clean W-terminated WC(0001) surface with an adsorbed Fe_2 cluster, most favorable adsorption geometry found, cluster unreacted with the surface | r2SCAN+rVV10 (remark: this method missed its lab check) | energy gain per atom on clustering of isolated adatoms (positive if clustering is favourable): 0.04 eV | adatom detachment energy (one atom, final state an isolated adatom): 0.08 eV | formation energy per metal atom (reference: bulk metal): 0.53 eV | binding energy per atom relative to free atoms (positive = bound): 4.35 eV
clean RuAl(110) surface with an adsorbed Co_3 cluster, most favorable adsorption geometry found, cluster unreacted with the surface | r2SCAN+rVV10 (remark: this method missed its lab check; the program warned about an electronic state; the slab's magnetism may be an artefact) | energy gain per atom on clustering of isolated adatoms (positive if clustering is favourable): 0.15 eV | adatom detachment energy (one atom, final state an isolated adatom): 0.49 eV | binding energy per atom relative to free atoms (positive = bound): 4.15 eV
clean RuO2(110) surface with an adsorbed Bi_4 cluster, most favorable adsorption geometry found, cluster unreacted with the surface | RPBE (remark: the same calculation in r2SCAN+rVV10 missed its lab check; the slab's magnetism may be an artefact) | energy gain per atom on clustering of isolated adatoms (positive if clustering is favourable): 0.53 eV | adatom detachment energy (one atom, final state an isolated adatom): 0.63 eV | binding energy per atom relative to free atoms (positive = bound): 2.23 eV | ΔE of fission into supported clusters of size 2 and 2: -0.09 eV
Pd_4/1T-SnS2 (monolayer), most favorable adsorption geometry found, cluster unreacted with the surface | HSE06+D3(BJ)//r2SCAN+rVV10 (remark: the same calculation in r2SCAN+rVV10 missed its lab check; rests on an intact structure that is metastable against reacting with the surface; the flat form isn't level) | energy gain per atom on clustering of isolated adatoms (positive if clustering is favourable): -0.34 eV | binding energy per atom relative to free atoms (positive = bound): 2.78 eV | ΔE of fission into supported clusters of size 2 and 2: 0.13 eV
a 4-atom Zn cluster on monolayer 1T-PtSe2, lowest form found, unreacted with the surface | DFT (PBEsol) (remark: the same calculation in r2SCAN+rVV10 missed its lab check; the flat form isn't level) | energy gain per atom on clustering of isolated adatoms (positive if clustering is favourable): 0.26 eV | adatom detachment energy (one atom, final state an isolated adatom): 0.50 eV | formation energy per metal atom (reference: bulk metal): 0.96 eV | binding energy per atom relative to free atoms (positive = bound): 0.62 eV | ΔE of fission into supported clusters of size 2 and 2: 0.58 eV
Co_2 cluster on α-cristobalite SiO2(101) (2.4 OSiMe3/nm², 2.4 OH/nm²), most favorable adsorption geometry found, cluster unreacted with the surface | r2SCAN+rVV10 (remark: this method missed its lab check; may include a change of the surface itself; an atom lies within the surface; rests on an intact structure that is metastable against reacting with the surface) | energy gain per atom on clustering of isolated adatoms (positive if clustering is favourable): 0.94 eV | adatom detachment energy (one atom, final state an isolated adatom): 1.88 eV
clean InP(110) surface with an adsorbed Rh_2 cluster, lowest-energy isomer located, incl. any surface reaction | HSE06+D3(BJ)//r2SCAN+rVV10 (remark: the same calculation in r2SCAN+rVV10 missed its lab check; an atom lies within the surface; it reacts with the surface, and a lower structure may well be missing) | energy gain per atom on clustering of isolated adatoms (positive if clustering is favourable): 0.76 eV
5-atom Co cluster on CH3-covered Si(111) with full coverage of one CH3 on each top-layer Si atom, most favorable adsorption geometry found, cluster unreacted with the surface | r2SCAN+rVV10 (remark: this method missed its lab check; may include a change of the surface itself; an atom lies within the surface; the lowest form lies wholly beneath the top layer) | energy gain per atom on clustering of isolated adatoms (positive if clustering is favourable): 0.66 eV | adatom detachment energy (one atom, final state an isolated adatom): 1.14 eV | binding energy per atom relative to free atoms (positive = bound): 3.93 eV | ΔE of fission into supported clusters of size 3 and 2: 1.82 eV
In_4 cluster on bare TiSi2(001) with the C54 (Strukturbericht) structure, most favorable adsorption geometry found, cluster unreacted with the surface | RPBE (remark: the same calculation in r2SCAN+rVV10 missed its lab check; rests on an intact structure that is metastable against reacting with the surface; the thin slab distorts; the surface is metastable, as it has a lower form) | energy gain per atom on clustering of isolated adatoms (positive if clustering is favourable): 0.16 eV | adatom detachment energy (one atom, final state an isolated adatom): 0.30 eV | ΔE of fission into supported clusters of size 2 and 2: -0.09 eV
clean NiAl(110) surface with an adsorbed Pt_5 cluster, most favorable adsorption geometry found, cluster unreacted with the surface | RPBE (remark: the same calculation in r2SCAN+rVV10 missed its lab check; a larger cell may hold a lower, longer shape; rests on an intact structure that is metastable against reacting with the surface) | energy gain per atom on clustering of isolated adatoms (positive if clustering is favourable): 0.14 eV | adatom detachment energy (one atom, final state an isolated adatom): 0.16 eV | formation energy per metal atom (reference: bulk metal): -0.03 eV | binding energy per atom relative to free atoms (positive = bound): 4.86 eV | ΔE of fission into supported clusters of size 3 and 2: 0.22 eV
a 5-atom Mg cluster on Pt(111), lowest form found, unreacted with the surface | DFT (PBEsol) (remark: the same calculation in r2SCAN+rVV10 missed its lab check) | energy gain per atom on clustering of isolated adatoms (positive if clustering is favourable): -0.26 eV | adatom detachment energy (one atom, final state an isolated adatom): -0.39 eV | formation energy per metal atom (reference: bulk metal): -1.28 eV | binding energy per atom relative to free atoms (positive = bound): 3.00 eV | ΔE of fission into supported clusters of size 3 and 2: -0.54 eV
2-atom niobium cluster on oxygen-covered Mo(110) (1/2 monolayer, three-fold hollows, 2×1), lowest-energy isomer located, incl. any surface reaction | RPBE (remark: the same calculation in r2SCAN+rVV10 missed its lab check; it reacts with the surface, and a lower structure may well be missing) | energy gain per atom on clustering of isolated adatoms (positive if clustering is favourable): 1.10 eV | formation energy per metal atom (reference: bulk metal): 0.04 eV | binding energy per atom relative to free atoms (positive = bound): 6.35 eV
a 3-atom Mo cluster on graphene, lowest form found, unreacted with the surface | DFT (PBEsol) (remark: the same calculation in r2SCAN+rVV10 missed its lab check) | energy gain per atom on clustering of isolated adatoms (positive if clustering is favourable): 2.48 eV
Ti_2 adsorbed on pristine β-Mo2N(001), most favorable adsorption geometry found, cluster unreacted with the surface | RPBE (remark: the same calculation in r2SCAN+rVV10 missed its lab check; rests on an intact structure that is metastable against reacting with the surface) | energy gain per atom on clustering of isolated adatoms (positive if clustering is favourable): 0.22 eV | adatom detachment energy (one atom, final state an isolated adatom): 0.45 eV
clean GaN(10-10) surface with an adsorbed Bi_4 cluster, most favorable adsorption geometry found, cluster unreacted with the surface | r2SCAN+rVV10 (remark: this method missed its lab check) | energy gain per atom on clustering of isolated adatoms (positive if clustering is favourable): 0.85 eV | adatom detachment energy (one atom, final state an isolated adatom): 1.66 eV | binding energy per atom relative to free atoms (positive = bound): 2.95 eV | ΔE of fission into supported clusters of size 2 and 2: 0.79 eV
5-atom silver cluster on oxygen-covered W(110) (1/2 monolayer, three-fold hollows, 2×1), most favorable adsorption geometry found, cluster unreacted with the surface | RPBE (remark: the same calculation in r2SCAN+rVV10 missed its lab check; a larger cell may hold a lower, longer shape; a cluster fell apart in this method; the flat form isn't level) | energy gain per atom on clustering of isolated adatoms (positive if clustering is favourable): 0.04 eV | adatom detachment energy (one atom, final state an isolated adatom): 0.06 eV | formation energy per metal atom (reference: bulk metal): 0.36 eV | binding energy per atom relative to free atoms (positive = bound): 1.66 eV | ΔE of fission into supported clusters of size 3 and 2: -0.19 eV